First-principles data

According to r²SCAN, SrF2 [Fm-3m] (fluorite-type structure, in shear on (111) along [11-2], other stresses relaxed) (remark: past the first instability in r2SCAN) has an energy increase ΔE relative to the unsheared crystal at 24.5% shear strain of 113.1 meV/atom, an energy increase ΔE relative to the unsheared crystal at 28% shear strain of 146.3 meV/atom, an energy increase ΔE relative to the unsheared crystal at 31.5% shear strain of 179.4 meV/atom, an energy increase ΔE relative to the unsheared crystal at 32.4% shear strain of 187.1 meV/atom, an energy increase ΔE relative to the unsheared crystal at 33.2% shear strain of 192.6 meV/atom and an energy increase ΔE relative to the unsheared crystal at 35% shear strain of 201.0 meV/atom.
At the r²SCAN level, an ordered alloy with Sc on 1 of 8 Ga sites in GaN [P6_3mc, hexagonal] (hexagonal wurtzite, P3m1-symmetric Ga7ScN8 cell with no net charge, stretched along [0001], free of lateral and shear stress) shows an elastic strain energy per atom under a tensile strain of 12.9% of 159.2 meV/atom, an elastic strain energy per atom under a tensile strain of 13.3% of 167.6 meV/atom and an elastic strain energy per atom under a tensile strain of 15% of 203.5 meV/atom.
According to r²SCAN, TiSi2 [P6_222, hexagonal] (C40 structure, (11-21)[-12-1-3] shear, all other stress components relaxed) has an energy increase ΔE relative to the unsheared crystal at 21% shear strain of 183.2 meV/atom, an energy increase ΔE relative to the unsheared crystal at 24.5% shear strain of 234.0 meV/atom, an energy increase ΔE relative to the unsheared crystal at 26.2% shear strain of 260.1 meV/atom and an energy increase ΔE relative to the unsheared crystal at 28% shear strain of 286.3 meV/atom.
According to r²SCAN, Cu3Sn [Pmmn, orthorhombic] (D0a, b < c < a, (010)[100] shear, other stress components relaxed) has an energy increase ΔE relative to the unsheared crystal at 1.4% shear strain of 0.5 meV/atom, an energy increase ΔE relative to the unsheared crystal at 3.5% shear strain of 3.2 meV/atom, an energy increase ΔE relative to the unsheared crystal at 7% shear strain of 12.3 meV/atom, an energy increase ΔE relative to the unsheared crystal at 10.5% shear strain of 26.1 meV/atom, an energy increase ΔE relative to the unsheared crystal at 14% shear strain of 42.9 meV/atom and an energy increase ΔE relative to the unsheared crystal at 17.5% shear strain of 60.1 meV/atom.